Simulation summary

We ran r2SCAN meta-GGA on an O atom (bonded to 1 In, 1 Ga and 1 Zn; 3.67 Å from the defect) at interstitial H (charge +1; as a hydroxyl; nearest metals In at 2.4 Å, In at 2.6 Å, Ga at 2.6 Å, Ga at 2.6 Å and Zn at 2.7 Å) in a-InGaZnO (In:Ga:Zn = 3:2:1) (remark: not checked against measurements; a learned potential made the glass; without the cell's charged background, about 0.2 eV higher per unit of positive charge; with the core hole its sign may differ) and found that its initial-state O 1s binding-energy shift (relative to its element's mean in the defect-free film) is 0.04 eV and its initial-state O 1s binding-energy shift (relative to the same atom without the defect) is 0.69 eV.

We ran r2SCAN meta-GGA on an O atom (bonded to 1 In, 1 Ga and 2 Zn; 3.97 Å from the defect) at an O vacancy holding two H (charge 0; as two H on metals; the missing O was bonded to 2 In and 1 Zn; nearest metals In at 2.0 Å, In at 2.4 Å, Zn at 3.2 Å, Ga at 3.3 Å and Ga at 3.6 Å) in amorphous InGaZnO4 (remark: not checked against measurements; a learned potential made the glass; with the core hole its sign may differ) and found that its initial-state O 1s binding-energy shift (relative to its element's mean in the defect-free film) is -0.03 eV and its initial-state O 1s binding-energy shift (relative to the same atom without the defect) is -0.04 eV.

We ran r2SCAN meta-GGA on an O atom (bonded to 3 Ga; 2.73 Å from the defect) at interstitial H (charge +1; as a hydroxyl; nearest metals Ga at 2.3 Å, Ga at 2.6 Å, Ga at 2.6 Å, Ga at 2.7 Å and Ga at 2.9 Å) in amorphous In-Ga oxide (In:Ga = 1:5) (remark: not checked against measurements; a learned potential made the glass; without the cell's charged background, about 0.2 eV higher per unit of positive charge; with the core hole its sign may differ) and found that its initial-state O 1s binding-energy shift (relative to its element's mean in the defect-free film) is 0.35 eV and its initial-state O 1s binding-energy shift (relative to the same atom without the defect) is 0.17 eV.

We ran r2SCAN meta-GGA on an O atom (bonded to 4 In; 3.59 Å from the defect) at an O vacancy (charge +2; the missing O was bonded to 3 In; nearest metals In at 2.3 Å, In at 2.3 Å, In at 2.5 Å, In at 3.1 Å and In at 3.2 Å) in a-InGaZnO (In:Ga:Zn = 10:1:1) (remark: not checked against measurements; a learned potential made the glass; without the cell's charged background, about 0.2 eV higher per unit of positive charge; with the core hole its sign may differ) and found that its initial-state O 1s binding-energy shift (relative to its element's mean in the defect-free film) is 0.07 eV and its initial-state O 1s binding-energy shift (relative to the same atom without the defect) is 0.05 eV.

We ran r2SCAN meta-GGA on an O atom (bonded to 1 In and 3 Zn; 2.88 Å from the defect) at an O vacancy (charge +2; the missing O was bonded to 2 In and 1 Zn; nearest metals Zn at 2.1 Å, In at 2.2 Å, In at 2.3 Å, In at 3.3 Å and Zn at 3.5 Å) in amorphous In-Ga-Zn oxide (In:Ga:Zn = 2:1:3) (remark: not checked against measurements; a learned potential made the glass; without the cell's charged background, about 0.2 eV higher per unit of positive charge; with the core hole its sign may differ) and found that its initial-state O 1s binding-energy shift (relative to its element's mean in the defect-free film) is 0.91 eV and its initial-state O 1s binding-energy shift (relative to the same atom without the defect) is 0.33 eV.

We ran r2SCAN meta-GGA on an O atom (bonded to 3 In; to 3 In and 1 Zn without the defect; 3.46 Å from the defect) at interstitial H (charge -1; as H on metal; nearest metals In at 1.8 Å, In at 2.5 Å, In at 2.9 Å, Zn at 3.3 Å and Zn at 3.5 Å) in amorphous In-Ga-Zn oxide (In:Ga:Zn = 4:1:1) (remark: not checked against measurements; a learned potential made the glass; usually not the lowest form at this charge; includes a lasting rearrangement of the glass; without the cell's charged background, about 0.2 eV higher per unit of positive charge; with the core hole its sign may differ) and found that its initial-state O 1s binding-energy shift (relative to its element's mean in the defect-free film) is -0.55 eV and its initial-state O 1s binding-energy shift (relative to the same atom without the defect) is -0.37 eV.

When an O atom (bonded to 2 In and 2 Zn; to 2 In and 3 Zn without the defect; 3.43 Å from the defect) at interstitial H (charge +1; as a hydroxyl; nearest metals Zn at 2.4 Å, Zn at 2.6 Å, In at 2.6 Å, In at 2.8 Å and In at 3.0 Å) in amorphous In-Zn oxide (In:Zn = 1:1) is calculated with r2SCAN meta-GGA (remark: not checked against measurements; a learned potential made the glass; without the cell's charged background, about 0.2 eV higher per unit of positive charge; with the core hole its sign may differ), the initial-state O 1s binding-energy shift (relative to its element's mean in the defect-free film) is 0.11 eV and the initial-state O 1s binding-energy shift (relative to the same atom without the defect) is 0.01 eV.

We ran r2SCAN meta-GGA on an O atom (bonded to 2 Ga; 2.82 Å from the defect) at an O vacancy (charge +2; the missing O was bonded to 3 Ga; nearest metals Ga at 2.4 Å, Ga at 2.5 Å, Ga at 2.6 Å, Ga at 2.8 Å and Zn at 3.0 Å) in gallium zinc oxide (amorphous, 2 Ga per 1 Zn) (remark: not checked against measurements; a learned potential made the glass; includes a lasting rearrangement of the glass; without the cell's charged background, about 0.2 eV higher per unit of positive charge; with the core hole its sign may differ) and found that its initial-state O 1s binding-energy shift (relative to its element's mean in the defect-free film) is -0.48 eV and its initial-state O 1s binding-energy shift (relative to the same atom without the defect) is -0.23 eV.

When an O atom (bonded to 2 Ga and 1 Zn; 2.91 Å from the defect) at interstitial H (charge +1; as a hydroxyl; nearest metals Ga at 2.3 Å, Ga at 2.5 Å, Zn at 2.6 Å, In at 2.7 Å and Zn at 3.2 Å) in a-InGaZnO (In:Ga:Zn = 2:2:1) is calculated with r2SCAN meta-GGA (remark: not checked against measurements; a learned potential made the glass; without the cell's charged background, about 0.2 eV higher per unit of positive charge; with the core hole its sign may differ), the initial-state O 1s binding-energy shift (relative to its element's mean in the defect-free film) is 0.59 eV and the initial-state O 1s binding-energy shift (relative to the same atom without the defect) is 0.09 eV.

When an O atom (bonded to 3 Ga and 1 Zn; 3.16 Å from the defect) at an O vacancy (charge +2; the missing O was bonded to 3 Ga; nearest metals Ga at 1.9 Å, Ga at 1.9 Å, Ga at 2.4 Å, Zn at 2.7 Å and Zn at 3.1 Å) in a-InGaZnO (In:Ga:Zn = 1:3:2) is calculated with r2SCAN meta-GGA (remark: not checked against measurements; a learned potential made the glass; without the cell's charged background, about 0.2 eV higher per unit of positive charge; with the core hole its sign may differ), the initial-state O 1s binding-energy shift (relative to its element's mean in the defect-free film) is 0.43 eV and the initial-state O 1s binding-energy shift (relative to the same atom without the defect) is 0.25 eV.

When an O atom (bonded to 4 In; 3.02 Å from the defect) at an O vacancy (charge 0; the missing O was bonded to 3 In; nearest metals In at 1.7 Å, In at 2.0 Å, In at 2.1 Å, In at 3.7 Å and In at 3.7 Å) in indium gallium oxide (amorphous, 3 In per 1 Ga) is calculated with r2SCAN meta-GGA (remark: not checked against measurements; a learned potential made the glass; the structure isn't a minimum in HSE06; it may ionize in a larger cell; with the core hole its sign may differ), the initial-state O 1s binding-energy shift (relative to its element's mean in the defect-free film) is 0.25 eV and the initial-state O 1s binding-energy shift (relative to the same atom without the defect) is 0.13 eV.

When an O atom (bonded to 2 In and 1 Ga; 1.66 Å from the defect) at interstitial H (charge +1; as a hydroxyl; nearest metals Ga at 2.4 Å, In at 2.7 Å, Ga at 2.8 Å, In at 2.8 Å and In at 2.8 Å) in a-InGaZnO (In:Ga:Zn = 4:2:3) is calculated with r2SCAN meta-GGA (remark: not checked against measurements; a learned potential made the glass; without the cell's charged background, about 0.2 eV higher per unit of positive charge; with the core hole its sign may differ), the initial-state O 1s binding-energy shift (relative to its element's mean in the defect-free film) is -0.17 eV and the initial-state O 1s binding-energy shift (relative to the same atom without the defect) is 0.45 eV.

We ran r2SCAN meta-GGA on an O atom (bonded to 1 In and 3 Zn; 3.79 Å from the defect) at interstitial H (charge -1; as H on metal; nearest metals Zn at 1.6 Å, Zn at 1.7 Å, In at 2.7 Å, In at 3.4 Å and Ga at 3.6 Å) in a-InGaZnO (In:Ga:Zn = 5:1:6) (remark: not checked against measurements; a learned potential made the glass; usually not the lowest form at this charge; includes a lasting rearrangement of the glass; without the cell's charged background, about 0.2 eV higher per unit of positive charge; with the core hole its sign may differ) and found that its initial-state O 1s binding-energy shift (relative to its element's mean in the defect-free film) is -0.26 eV and its initial-state O 1s binding-energy shift (relative to the same atom without the defect) is -0.35 eV.

We ran r2SCAN meta-GGA on an O atom (bonded to 3 Ga; 2.76 Å from the defect) at an O vacancy holding one H (charge +1; as H on metal; the missing O was bonded to 3 Ga; nearest metals Ga at 1.7 Å, Ga at 1.9 Å, Ga at 2.1 Å, Ga at 3.3 Å and Ga at 3.4 Å) in amorphous form of Ga$_{2}$O$_{3}$ (remark: not checked against measurements; a learned potential made the glass; without the cell's charged background, about 0.2 eV higher per unit of positive charge; with the core hole its sign may differ) and found that its initial-state O 1s binding-energy shift (relative to its element's mean in the defect-free film) is -0.38 eV and its initial-state O 1s binding-energy shift (relative to the same atom without the defect) is 0.03 eV.

We ran r2SCAN meta-GGA on an O atom (bonded to 1 Ga and 2 Zn; 3.23 Å from the defect) at an O vacancy holding one H (charge -1; as H on metal; the missing O was bonded to 1 In and 3 Zn; nearest metals Zn at 1.6 Å, Zn at 1.8 Å, In at 2.0 Å, Zn at 2.1 Å and Zn at 3.5 Å) in a-InGaZnO (In:Ga:Zn = 1:1:4) (remark: not checked against measurements; a learned potential made the glass; it may ionize in a larger cell; metals trap two of the electrons, and in HSE06 such forms are almost never as stable as charge +1; without the cell's charged background, about 0.2 eV higher per unit of positive charge; with the core hole its sign may differ) and found that its initial-state O 1s binding-energy shift (relative to its element's mean in the defect-free film) is -0.61 eV and its initial-state O 1s binding-energy shift (relative to the same atom without the defect) is -0.08 eV.

We ran r2SCAN meta-GGA on an O atom (bonded to 1 In and 2 Ga; 2.60 Å from the defect) at an O vacancy holding one H (charge -1; as H on metal; the missing O was bonded to 1 In and 2 Ga; nearest metals In at 1.6 Å, Ga at 1.7 Å, Ga at 2.0 Å, Zn at 3.4 Å and In at 3.8 Å) in a-InGaZnO (In:Ga:Zn = 1:2:1) (remark: not checked against measurements; a learned potential made the glass; metals trap two of the electrons, and in HSE06 such forms are almost never as stable as charge +1; without the cell's charged background, about 0.2 eV higher per unit of positive charge; with the core hole its sign may differ) and found that its initial-state O 1s binding-energy shift (relative to its element's mean in the defect-free film) is -0.09 eV and its initial-state O 1s binding-energy shift (relative to the same atom without the defect) is -0.29 eV.

When an O atom (bonded to 2 In and 2 Ga; 3.57 Å from the defect) at interstitial H (charge -1; as a hydroxyl; nearest metals In at 2.6 Å, In at 2.8 Å, Ga at 2.9 Å, Ga at 3.0 Å and Ga at 3.4 Å) in indium gallium oxide (amorphous, 1 In per 2 Ga) is calculated with r2SCAN meta-GGA (remark: not checked against measurements; a learned potential made the glass; metals trap two of the electrons, and in HSE06 such forms are almost never as stable as charge +1; without the cell's charged background, about 0.2 eV higher per unit of positive charge; with the core hole its sign may differ), the initial-state O 1s binding-energy shift (relative to its element's mean in the defect-free film) is 0.51 eV and the initial-state O 1s binding-energy shift (relative to the same atom without the defect) is 0.31 eV.

When an O atom (bonded to 1 In and 2 Ga; 2.84 Å from the defect) at an O vacancy (charge 0; the missing O was bonded to 1 In, 1 Ga and 1 Zn; nearest metals Ga at 1.5 Å, In at 1.7 Å, Zn at 2.0 Å, Ga at 3.1 Å and Zn at 3.5 Å) in a-InGaZnO (In:Ga:Zn = 2:1:1) is calculated with r2SCAN meta-GGA (remark: not checked against measurements; a learned potential made the glass; with the core hole its sign may differ), the initial-state O 1s binding-energy shift (relative to its element's mean in the defect-free film) is 0.33 eV and the initial-state O 1s binding-energy shift (relative to the same atom without the defect) is -0.10 eV.

We ran r2SCAN meta-GGA on an O atom (bonded to 3 Zn; 3.13 Å from the defect) at interstitial H (charge -1; as H on metal; nearest metals Ga at 1.6 Å, Zn at 1.8 Å, Zn at 2.8 Å, Ga at 2.9 Å and Ga at 2.9 Å) in gallium zinc oxide (amorphous, 1 Ga per 2 Zn) (remark: not checked against measurements; a learned potential made the glass; usually not the lowest form at this charge; without the cell's charged background, about 0.2 eV higher per unit of positive charge; with the core hole its sign may differ) and found that its initial-state O 1s binding-energy shift (relative to its element's mean in the defect-free film) is -0.58 eV and its initial-state O 1s binding-energy shift (relative to the same atom without the defect) is 0.06 eV.

We ran r2SCAN meta-GGA on an O atom (bonded to 4 In; 3.20 Å from the defect) at an O vacancy holding one H (charge +1; as H on metal; the missing O was bonded to 3 In and 1 Zn; nearest metals Zn at 1.7 Å, In at 2.2 Å, In at 2.5 Å, In at 2.6 Å and In at 3.4 Å) in a-InGaZnO (In:Ga:Zn = 3:1:2) (remark: not checked against measurements; a learned potential made the glass; includes a lasting rearrangement of the glass; without the cell's charged background, about 0.2 eV higher per unit of positive charge; with the core hole its sign may differ) and found that its initial-state O 1s binding-energy shift (relative to its element's mean in the defect-free film) is -0.09 eV and its initial-state O 1s binding-energy shift (relative to the same atom without the defect) is 0.03 eV.

When an O atom (bonded to 2 Ga and 1 Zn; to 1 Ga and 2 Zn without the defect; 3.46 Å from the defect) at an O vacancy (charge +2; the missing O was bonded to 1 Ga and 3 Zn; nearest metals Ga at 2.5 Å, Zn at 2.6 Å, Zn at 2.7 Å, Zn at 2.8 Å and Ga at 3.6 Å) in gallium zinc oxide (amorphous, 1 Ga per 1 Zn) is calculated with r2SCAN meta-GGA (remark: not checked against measurements; a learned potential made the glass; includes a lasting rearrangement of the glass; without the cell's charged background, about 0.2 eV higher per unit of positive charge; with the core hole its sign may differ), the initial-state O 1s binding-energy shift (relative to its element's mean in the defect-free film) is 0.43 eV and the initial-state O 1s binding-energy shift (relative to the same atom without the defect) is 0.96 eV.

When an O atom (neighbours Ga at 1.89 Å (which has 4 O), Zn at 2.02 Å (4 O), In at 2.24 Å (6 O), In at 2.42 Å (5 O); 2.7 Å from the defect) at an O vacancy (charge 0; the missing O was bonded to 4 In; nearest metals In at 1.7 Å, In at 1.9 Å, In at 2.1 Å, In at 2.6 Å and Zn at 3.2 Å) in amorphous In-Ga-Zn oxide (In:Ga:Zn = 5:1:3) is calculated with r2SCAN meta-GGA (remark: not checked against measurements; a learned potential made the glass; it may ionize in a larger cell; with the core hole its sign may differ), the initial-state O 1s binding-energy shift (relative to its element's mean in the defect-free film) is 0.01 eV and the initial-state O 1s binding-energy shift (relative to the same atom without the defect) is 0.65 eV.

We ran r2SCAN meta-GGA on an O atom (bonded to 1 In and 3 Zn; 2.15 Å from the defect) at an O vacancy (charge +2; the missing O was bonded to 1 In and 3 Zn; nearest metals In at 2.1 Å, Zn at 2.3 Å, Zn at 2.7 Å, Zn at 3.1 Å and Zn at 3.2 Å) in indium zinc oxide (amorphous, 1 In per 3 Zn) (remark: not checked against measurements; a learned potential made the glass; without the cell's charged background, about 0.2 eV higher per unit of positive charge; with the core hole its sign may differ) and found that its initial-state O 1s binding-energy shift (relative to its element's mean in the defect-free film) is 0.57 eV and its initial-state O 1s binding-energy shift (relative to the same atom without the defect) is 0.63 eV.

We ran r2SCAN meta-GGA on an O atom (bonded to 3 Ga; 2.81 Å from the defect) at interstitial H (charge -1; as H on metal; nearest metals Ga at 1.7 Å, Ga at 2.0 Å, Ga at 2.5 Å, Zn at 2.9 Å and Ga at 3.1 Å) in gallium zinc oxide (amorphous, 5 Ga per 1 Zn) (remark: not checked against measurements; a learned potential made the glass; usually not the lowest form at this charge; without the cell's charged background, about 0.2 eV higher per unit of positive charge; with the core hole its sign may differ) and found that its initial-state O 1s binding-energy shift (relative to its element's mean in the defect-free film) is 0.00 eV and its initial-state O 1s binding-energy shift (relative to the same atom without the defect) is -0.10 eV.